Calculated properties

1. O-covered Ir(111) under a strain of +2.8%: BEEF-vdW (VASP, free layers: 2, layers: 4) O adsorption energy at 1/4 ML -1.76 eV, change in work function at 1/4 ML 0.06 eV, upright O vibration at 1/4 ML 416 cm⁻¹
2. O-covered V(110) under a strain of -3%: the mean of r2SCAN and BEEF-vdW O adsorption energy at 1/4 ML -5.04 eV, O adsorption energy from 1/4 to 1/2 ML -4.29 eV, O adsorption energy from 1/2 to 1 ML -3.18 eV, change in work function at 1/4 ML -0.25 eV, upright O vibration at 1/4 ML 510 cm⁻¹, energy of swapping the top two layers under oxygen 0.00 eV/atom
3. chemisorbed O on 1 ML Zn/Rh(111) strained by -3.5%: PET-MAD (a learned potential) O adsorption energy at 1/4 ML -2.86 eV, O adsorption energy from 1/4 to 1/2 ML -2.11 eV, O adsorption energy from 1/2 to 1 ML 0.259 eV, upright O vibration at 1/4 ML 448 cm⁻¹
4. O* on +2%-strained Ni_ML/Cu/Ni(111): r2SCAN (our DFT code) O adsorption energy at 1/4 ML -3.06 eV, O adsorption energy from 1/4 to 1/2 ML -1.84 eV, O adsorption energy from 1/2 to 1 ML -0.449 eV, upright O vibration at 1/4 ML 510 cm⁻¹
5. oxygen on a monolayer of Nb on Mo on Nb(110): the mean of r2SCAN and BEEF-vdW O adsorption energy at 1/4 ML -4.81 eV, O adsorption energy from 1/4 to 1/2 ML -4.57 eV, change in work function at 1/4 ML 0.01 eV, upright O vibration at 1/4 ML 481 cm⁻¹, energy of swapping the top two layers under oxygen 0.59 eV/atom
6. O-covered Al(111): r2SCAN (VASP, four layers) O adsorption energy at 1/4 ML -4.61 eV, O adsorption energy from 1/4 to 1/2 ML -4.95 eV, O adsorption energy from 1/2 to 1 ML -5.33 eV, change in work function at 1/4 ML -0.13 eV
7. oxygen on a monolayer of Mo on W(110): BEEF-vdW (VASP, free layers: 2, k points: 12, layers: 4) O adsorption energy at 1/4 ML -4.14 eV, O adsorption energy from 1/4 to 1/2 ML -3.84 eV, O adsorption energy from 1/2 to 1 ML -3.30 eV, upright O vibration at 1/4 ML 468 cm⁻¹
8. O-covered Mo(110): r2SCAN (VASP, free layers: 2, k points: 12, layers: 4) O adsorption energy at 1/4 ML -4.44 eV, O adsorption energy from 1/4 to 1/2 ML -4.14 eV, change in work function at 1/4 ML -0.02 eV, upright O vibration at 1/4 ML 488 cm⁻¹
9. O-covered Ta(110) under a strain of +5%: BEEF-vdW (Quantum ESPRESSO, free layers: 2, layers: 4, spin orbit: False) O adsorption energy at 1/4 ML -5.19 eV, change in work function at 1/4 ML -0.23 eV
10. oxygen on Os(0001) at -3% strain: the mean of r2SCAN and BEEF-vdW O adsorption energy at 1/4 ML -2.33 eV, O adsorption energy from 1/4 to 1/2 ML -1.95 eV, O adsorption energy from 1/2 to 1 ML -1.10 eV, change in work function at 1/4 ML 0.07 eV, upright O vibration at 1/4 ML 542 cm⁻¹, energy of swapping the top two layers under oxygen 0.00 eV/atom
11. oxygen chemisorbed on a one-atom-thick hafnium overlayer on the (0001) face of scandium: BEEF-vdW (VASP) O adsorption energy at 1/4 ML -6.19 eV, change in work function at 1/4 ML -0.23 eV, upright O vibration at 1/4 ML 385 cm⁻¹
12. oxygen chemisorbed on a one-atom-thick aluminum overlayer on the (111) face of palladium: PET-MAD (a learned potential) O adsorption energy at 1/4 ML -5.23 eV, O adsorption energy from 1/4 to 1/2 ML -5.86 eV, O adsorption energy from 1/2 to 1 ML -6.40 eV, upright O vibration at 1/4 ML 450 cm⁻¹
13. oxygen on Ni(111) at +8% strain: the mean of r2SCAN and BEEF-vdW O adsorption energy at 1/4 ML -2.70 eV, O adsorption energy from 1/4 to 1/2 ML -2.03 eV, O adsorption energy from 1/2 to 1 ML -0.785 eV, change in work function at 1/4 ML 0.74 eV, energy of swapping the top two layers under oxygen 0.00 eV/atom
14. O<sub>ads</sub> on V/Cu(111) capped with one monolayer of Ni: PET-MAD (a learned potential) O adsorption energy at 1/4 ML -3.00 eV, O adsorption energy from 1/4 to 1/2 ML -2.20 eV, O adsorption energy from 1/2 to 1 ML -0.864 eV, upright O vibration at 1/4 ML 469 cm⁻¹
15. oxygen on a monolayer of Al on Cu(111): the mean of r2SCAN and BEEF-vdW (remark: a layer is far from its own lattice) O adsorption energy at 1/4 ML -4.01 eV, O adsorption energy from 1/4 to 1/2 ML -3.80 eV, O adsorption energy from 1/2 to 1 ML -3.69 eV, change in work function at 1/4 ML 0.33 eV, upright O vibration at 1/4 ML 491 cm⁻¹, energy of swapping the top two layers under oxygen 1.6 eV/atom
16. O-covered Fe(110) under a strain of +9%: the mean of r2SCAN and BEEF-vdW O adsorption energy at 1/4 ML -3.58 eV, upright O vibration at 1/4 ML 444 cm⁻¹, energy of swapping the top two layers under oxygen 0.00 eV/atom
17. atomic oxygen on an Al monolayer on Re/Al(111): HSE06 (our DFT code, free layers: 2, k points: 12, layers: 4) O adsorption energy at 1/4 ML -4.24 eV, O adsorption energy from 1/4 to 1/2 ML -4.19 eV, O adsorption energy from 1/2 to 1 ML -5.27 eV
18. oxygen on Nb(110): HSE06 (VASP) O adsorption energy at 1/4 ML -5.09 eV, change in work function at 1/4 ML -0.22 eV
19. O-covered Pd(111) under a strain of -3%: r2SCAN (VASP) O adsorption energy at 1/4 ML -1.20 eV, change in work function at 1/4 ML 0.45 eV
20. oxygen chemisorbed on a one-atom-thick aluminum overlayer on the (111) face of silver: r2SCAN (VASP) O adsorption energy at 1/4 ML -4.33 eV, O adsorption energy from 1/4 to 1/2 ML -5.14 eV, O adsorption energy from 1/2 to 1 ML -5.98 eV, upright O vibration at 1/4 ML 415 cm⁻¹
21. oxygen on W(110) at -3% strain: PET-MAD (a learned potential) O adsorption energy at 1/4 ML -4.71 eV, O adsorption energy from 1/4 to 1/2 ML -4.89 eV, O adsorption energy from 1/2 to 1 ML -4.27 eV, upright O vibration at 1/4 ML 528 cm⁻¹
22. O-covered Ti(0001) under a strain of -2%: PET-MAD (a learned potential) O adsorption energy at 1/4 ML -7.03 eV, O adsorption energy from 1/4 to 1/2 ML -6.98 eV, O adsorption energy from 1/2 to 1 ML -6.24 eV, upright O vibration at 1/4 ML 495 cm⁻¹
23. O-covered Tc(0001): r2SCAN (our DFT code, four layers) O adsorption energy at 1/4 ML -3.77 eV, O adsorption energy from 1/4 to 1/2 ML -3.54 eV, O adsorption energy from 1/2 to 1 ML -2.95 eV, change in work function at 1/4 ML 0.29 eV, upright O vibration at 1/4 ML 525 cm⁻¹
24. O<sub>ads</sub> on Ag/Pd(111) capped with one monolayer of Pt: HSE06 (VASP) O adsorption energy at 1/4 ML -0.802 eV, O adsorption energy from 1/4 to 1/2 ML 0.182 eV, O adsorption energy from 1/2 to 1 ML 1.57 eV, change in work function at 1/4 ML -0.12 eV
25. chemisorbed O on 1 ML Co/Cu(111) strained by +7.5%: the mean of r2SCAN and BEEF-vdW O adsorption energy at 1/4 ML -3.56 eV, upright O vibration at 1/4 ML 378 cm⁻¹, energy of swapping the top two layers under oxygen 0.57 eV/atom
26. oxygen chemisorbed on a one-atom-thick magnesium overlayer on the (110) face of molybdenum: PET-MAD (a learned potential) O adsorption energy at 1/4 ML -5.35 eV, O adsorption energy from 1/4 to 1/2 ML -5.75 eV, O adsorption energy from 1/2 to 1 ML -2.92 eV, upright O vibration at 1/4 ML 279 cm⁻¹
27. oxygen on a monolayer of Re on Ir(111) at -3.5% strain: r2SCAN (our DFT code) O adsorption energy at 1/4 ML -3.23 eV, O adsorption energy from 1/4 to 1/2 ML -3.15 eV, O adsorption energy from 1/2 to 1 ML -2.86 eV, upright O vibration at 1/4 ML 568 cm⁻¹
28. O<sub>ads</sub> on Ru/Pt(111) capped with one monolayer of Re: PET-MAD (a learned potential) O adsorption energy at 1/4 ML -4.60 eV, O adsorption energy from 1/4 to 1/2 ML -4.52 eV, O adsorption energy from 1/2 to 1 ML -3.83 eV, upright O vibration at 1/4 ML 529 cm⁻¹
29. oxygen on a monolayer of Pt on Os(0001) at +4% strain: PET-MAD (a learned potential) O adsorption energy at 1/4 ML -1.90 eV, O adsorption energy from 1/4 to 1/2 ML -1.34 eV, O adsorption energy from 1/2 to 1 ML -0.439 eV, upright O vibration at 1/4 ML 386 cm⁻¹
30. oxygen on a monolayer of Ir on Ag on Pd(111): the mean of r2SCAN and BEEF-vdW O adsorption energy at 1/4 ML -2.48 eV, O adsorption energy from 1/4 to 1/2 ML -1.81 eV, O adsorption energy from 1/2 to 1 ML -0.665 eV, change in work function at 1/4 ML 0.02 eV, energy of swapping the top two layers under oxygen 0.71 eV/atom
31. oxygen on a monolayer of Ru on Ir on Re(0001) at -1% strain: PET-MAD (a learned potential) O adsorption energy at 1/4 ML -3.85 eV, O adsorption energy from 1/4 to 1/2 ML -3.56 eV, O adsorption energy from 1/2 to 1 ML -2.57 eV, upright O vibration at 1/4 ML 519 cm⁻¹
32. O adsorbed on monolayer V on Os/Ru(0001) under -3% strain: the mean of r2SCAN and BEEF-vdW O adsorption energy at 1/4 ML -5.59 eV, O adsorption energy from 1/4 to 1/2 ML -4.85 eV, O adsorption energy from 1/2 to 1 ML -3.64 eV, upright O vibration at 1/4 ML 534 cm⁻¹